diamond cubic silicon (No. 227), aluminum at a substitutional site complexed with zinc at a substitutional site, charge 0, spin 1/2, about Cs symmetry, nucleus: Si with 3 Si at 2.34 to 2.37 Å and 1 Al at 2.41 Å, 4.52 Å from the atom with the most spin, mean of 2 alike | HSE06 hybrid DFT (remark: the cell is far too small for this state; the isotropic part lacks core polarization) | ²⁹Si a_iso -4.02 MHz | ²⁹Si anisotropic hyperfine parameter b (with A∥ = a + 2b) -3.49 MHz